Computed values

formula & case & functional & remark & result \\
\hline
gaseous n-C3F7OCH3 & name: heptafluoropropyl methyl ether & PBE0-D3(BJ)//ωB97X-D3(BJ) & - & vertical ionization energy 11.96 eV \\
gaseous GaMe2(PH3) & name: dimethyl(phosphine)gallium & CCSD(T)//ωB97X-D3(BJ) & not checked against measurements & vertical ionization energy 6.08 eV; adiabatic ionization potential 5.22 eV; EA_vert 0.38 eV; adiabatic electron affinity 0.87 eV; anion vertical electron detachment energy (VEDE) 1.32 eV \\
gaseous Au(C2H4) & name: (ethylene)gold & CCSD(T)//ωB97X-D3(BJ) & not checked against measurements & vertical ionization energy 7.13 eV; adiabatic ionization potential 6.82 eV; EA_vert 0.99 eV; EA (adiabatic, anion made up of loosely associated fragments) 1.96 eV; VDE (fragmented anion, loosely held together) 2.40 eV \\
gaseous AlH2(OMe) & name: dihydrido(methoxo)aluminium & B2GP-PLYP-D3(BJ)//ωB97X-D3(BJ) & not checked against measurements & vertical ionization energy 10.78 eV; adiabatic ionization potential 9.92 eV; adiabatic electron affinity 0.04 eV; anion vertical electron detachment energy (VEDE) 0.83 eV \\